Calculated properties

Calculations on a free-standing (100) slab of tetragonal (P42/nmc) Hf₀.₅Zr₀.₅O₂ with 8 cation layers (indices defined for lattice constants 3.6, 3.6, 5.2 Å, hafnium and zirconium occupying alternate planes, double-sided adsorption with 2 H₂O per side in a 37 Å² cell) with r2SCAN on r2SCAN+rVV10 geometries (remark: the same calculation in r2SCAN+rVV10 missed its lab check; the bare film is only metastable) yield an energy change from the bare film (per H2O taken up, negative if favorable) of -1.753 eV.